Within r2SCAN meta-GGA, Bi1 Cs4 O5 Sb1 (Cm, No. 8) (remark: doubtful: the cell and its end members may not have kept one structure) is found to have a ΔH_mix relative to Cs4Sb2O5 (Cm) and Cs4Bi2O5 (Cm) of -2.986 meV/atom.